{"compound": "tetragonal CrSi2(101) surface", "space_group": "I4/mmm", "system": "non-spin-polarized", "method": "r2SCAN meta-GGA", "work function Φ [eV]": 5.01, "experiment": "CrSi2 (P6222): work function 3.7 eV"}
{"compound": "hexagonal BaPdAs(10-12) surface", "space_group": "P6_3/mmc", "method": "r2SCAN meta-GGA", "work function Φ [eV]": 3.44}